First-principles data

With DFT-r2SCAN, we obtain for monoclinic TaW2S4 in C2/m, monoclinic a lowest optical phonon at the zone centre (negative if imaginary) of 118.0 cm⁻¹.
Calculations on monoclinic Al2SeS in P2/m, monoclinic with DFT (LDA) yield a hole mass (harmonic mean over directions) of 0.437 m_e and a highest zone-centre vibration of the computed cell of 482.5 cm⁻¹.
Calculations on trigonal RbK3Na2As2 in P3m1, trigonal (-2% uniaxial strain along [11-20]) with N12-SX yield a computed band gap of 0.66 eV.
Calculations on monoclinic Ir2CoNi in C2/m, monoclinic (+1.5% uniaxial strain along [100], other dimensions held) with DFT-r2SCAN (remark: without LO-TO splitting) yield a top optical phonon of 247 cm-1.